the reaction IrF<sub>2</sub>(NH<sub>2</sub>)(g) + e⁻ → IrF(NH<sub>2</sub>)⁺(g) + F(g) + 2e⁻ was studied in B2GP-PLYP-D3(BJ)//ωB97X-D3(BJ) (remark: not checked against measurements; spin-contaminated), where its thermodynamic threshold (T = 0 K) equals 13.14 eV.

Within r²SCAN, the point defect As<sub>O</sub> in monoclinic HfO<sub>2</sub> (P2<sub>1</sub>/c, #14) (O site, CN = 3 (Hf), d<sub>avg</sub> = 2.08 Å, M = 1 μB (q = +2), 0 μB (q = +1), metastable at q = +1) (remark: it has rearranged away from the named sites; one charge is never the lowest (negative U); the host also self-traps holes; such values missed their lab check) is found to have a luminescence band width at 0 K for capture of a hole by the defect with charge +1 of 0.48 eV.

The reaction Mo(PhEt)2 → Mo(PhEt)* + PhEt* (Mo(PhEt)2 = bis(ethylbenzene)molybdenum) on bare (111) face of platinum (1.07 nm² periodic slab, gas held at 10 Pa) was studied in transition-state theory on optB88-vdW//r2SCAN+rVV10 (remark: r2SCAN+rVV10 missed its lab check on sticking probabilities; from a constrained structure, not a true saddle; its electronic state is in doubt; with estimated vibrations), where its log10 of the backward rate constant (s⁻¹) at 250 °C equals 0.3.

The reaction Si-Si + HF → Si-F + H-Si of one molecule with one Si-Si bond in amorphous SiO_x (x = 1.75) in a supercell of composition Si<sub>40</sub>O<sub>70</sub> (at one 2.37 Å bond picked for a low transition state, with the attacked Si bonded to 3 O and 1 Si, and the leaving Si to 3 O and 1 Si at angles of 107°, 110° and 112° to the bond, in the product) was studied in r2SCAN+rVV10 (remark: the glass is a bond-switching model), where its distance of the leaving Si from the Si under attack equals 3.61 Å, its Si–F distance (attacked atom to the molecule's F) equals 1.60 Å, its distance d(F–H) between the molecule's F and the H being transferred equals 2.30 Å and its Si···H distance (leaving atom to transferred atom) equals 1.45 Å.

The reaction Si-O + NH3 → Si-NH2 + H-O of one molecule with one Si-O bond in SiO<sub>2</sub> (amorphous, ordinary density, from bond switching) (at a typical Si–O–Si linkage of 132°, breaking bond 1.61 Å, target Si bonded to 4 O, leaving O to 2 Si) was studied in r2SCAN+rVV10 (remark: this method missed its lab check on reaction energies; the glass is a bond-switching model; the attacked bond doesn't fully break), where its free energy change of the reaction at 25 °C with every gaseous species at 1 bar equals 1.87 eV, its free energy change of the reaction at 400 °C with every gaseous species at 1 bar equals 2.45 eV and its free energy change of the reaction at 900 °C with every gaseous species at 1 bar equals 3.17 eV.

Ru_6 on ML 1T-HfS<sub>2</sub> (most stable configuration found, no reaction with the surface) was studied in PBEsol (remark: the same calculation in r2SCAN+rVV10 missed its lab check; a larger cell may hold a lower, longer shape; rests on an intact structure that is metastable against reacting with the surface; the flat form isn't level), where its energy gain per atom on clustering of isolated adatoms (positive if clustering is favorable) equals 0.15 eV, its E_(N−1) + E<sub>1</sub> − E<sub>N</sub> (adsorbed clusters and isolated adatom) equals -0.77 eV, its energy per atom above the bulk-metal reference equals 1.92 eV, its cluster binding energy per atom with respect to atoms in vacuum (> 0 if bound) equals 5.85 eV and its E_3 + E_3 − E<sub>N</sub> (adsorbed clusters, N the total number of atoms) equals -1.44 eV.

polar orthorhombic (Pca21) HfO<sub>2</sub> with Ti on 6.25% of the cation sites (film orientation (111), biaxial strain -3%, one Hf<sub>30</sub>Ti<sub>2</sub>O<sub>64</sub> SQS, switching path: uniform, polar ↔ spacer layer swap) was studied in r2SCAN+rVV10, where its cell volume per cation at the saddle point equals 32.71 Å3 and its calculated band-gap energy (at the transition state) equals 3.39 eV.

Within HISS, a stack of SiO2 on Si(110) (model 2) (interface no. 2) (remark: one small model of the interface; the same calculation in HSE06 missed its lab check) is found to have a valence band offset of silicon with amorphous SiO<sub>2</sub>, as VBM of silicon minus VBM of the amorphous SiO<sub>2</sub> of 4.19 eV and a conduction band edge offset between Si and amorphous SiO<sub>2</sub> (positive when the Si edge is lower) of 2.95 eV.

The (Mg<sub>Al</sub>–V<sub>Al</sub>) defect complex in theta-Al<sub>2</sub>O<sub>3</sub> (C2/m, #12) (ground-state configuration along the migration path) was studied in HSE06 (remark: a rival form or path lies close; the pair may not be bound; not checked against measurements), where its lowest principal value of the force dipole tensor at defect charge q = -4, Fermi level at the top of the valence band (positive when it dilates the crystal) equals -7.1 eV, its intermediate principal value of the elastic dipole tensor (positive = expansive) for charge state -4, Fermi level at the VBM equals 8.1 eV and its largest eigenvalue of the defect force-dipole tensor at charge -4, with the Fermi level at the valence band edge (positive when the defect expands the lattice) equals 19.6 eV.

Within transition-state theory on RPBE//r2SCAN+rVV10, the etch step (*N)2SiF2 + HF(g) + H2O(g) → (*N)SiF3 + *NH + H2O(g) (HF breaking the Si-N back bond, with H2O as the proton's relay; once the site has reacted with 1 HF) on amorphous Si3N4 with 4.3 NH2 and 4.3 NH per nm² (at the Si that starts bonded to F at 1.59, F at 1.61, N at 1.73 and N at 1.75 Å, whose 1.73 Å bond breaks, 1.16 nm² cell) (remark: r2SCAN+rVV10 missed its lab check on barriers; its edge-sharing tetrahedra may be unusually reactive; one patch of a glass that a learned potential made; one site of one small amorphous model; the surface is metastable, as it has a lower form) is found to have a log10 k (k in s⁻¹, reaction from the adsorbed state, 25 °C) of -15.5, a log10 k (k in s⁻¹, reaction from the adsorbed state, 250 °C) of -4.0 and a log10 k (k in s⁻¹, reaction from the adsorbed state, 600 °C) of 2.1.

an isolated W adatom on W(110) with in-surface Sn at a concentration of 1/4 ML was studied in r2SCAN+rVV10 (remark: the added element's arrangement is assumed), where its shortest interatomic distance to W at the equilibrium adsorption site (lowest in energy) equals 2.47 Å, its elevation above the unadsorbed surface's outermost atom at the energetically lowest site equals 1.24 Å, its Bader charge at the lowest-energy site equals -0.19 e and its Hirshfeld spin moment (absolute value) of the adsorbed atom at its global-minimum adsorption site equals 0.00 μB.

Within PBEsol on r2SCAN geometries, Ru diffusing by the vacancy mechanism in TiTaN<sub>2</sub> (I4<sub>1</sub>/amd, #141) (ordered-alloy cell, substitutional defect at N as a complex with a N monovacancy) (remark: not checked against measurements) is found to have a solute–vacancy binding energy (positive = attractive) of 0.77 eV.

N substituting for one Co atom 4.0 Å beneath the (0001) surface of ferromagnetic Co (nitrogen relaxes away from the ideal site) was studied in rev-vdW-DF2 (remark: this method missed its lab check on pure metals), where its N-for-Co substitutional energy with μ(N) = E(NH<sub>3</sub>, gas) − (3/2)E(H<sub>2</sub>, gas) and μ(Co) = E(FM bulk Co) per atom equals 2.69 eV.

the splitting of a free SbCl<sub>2</sub>I molecule into neutral SbClI and Cl fragments was studied in PBE0-D3(BJ)//ωB97X-D3(BJ) (remark: not checked against measurements), where its bond strength (BDE, 0 K) equals 3.27 eV.

Within optB88-vdW//r2SCAN+rVV10, the reaction Ru(EtCp)(NC4H4) → Ru(EtCp)* + NC4H4* (Ru(EtCp)(NC4H4) = (ethylcyclopentadienyl)(pyrrolyl)ruthenium) at a full inhibitor layer of bis(dimethylamino)dimethylsilane (bound by SiMe2(NMe2)2 → SiC6H17N2* + ½ H2; 1.9 per nm²) on bare (0001) face of ruthenium (slab cell with a surface area of 1.57 nm²) (remark: not checked against measurements; the inhibitors move aside, over an unknown barrier) is found to have an E(adsorbed products) − E(separated reactants) of -0.67 eV.

Within HSE06, a Si vacancy near the heterointerface of Si<sub>0.75</sub>Ge<sub>0.25</sub> coherently grown on Si(001) (site with 4 bonded Si neighbours, 2.0 Å into Si from interface 1) (remark: one site in one model) is found to have a M<sub>tot</sub> (spin) for charge state -1 of 1 μB, a shortest Si-Si distance across the vacancy in charge state -1 of 2.71 Å and a largest atomic Hirshfeld spin population, on Si, charge state -1 of 0.26 μB.